Within harmonic transition-state theory on RPBE//rev-vdW-DF2, the decomposition of surface-bound CH3C(O)CHCHC(CC)CC to surface-bound CH2C(O)CHCHC(CC)CC and hydrogen adatom on Ru(10-11) (remark: the barrier may be far too high, as the path may not begin at the reactant's lowest pose) is found to have a log₁₀ of the forward rate constant kf (s⁻¹) at 200 °C of 4.5, a log₁₀ of the forward rate constant kf (s⁻¹) at 300 °C of 5.9, a log₁₀ of the forward rate constant kf (s⁻¹) at 400 °C of 7.0 and a common logarithm of the rate constant of the back reaction in s⁻¹ per site, at 300 °C and unit coverages of 3.4.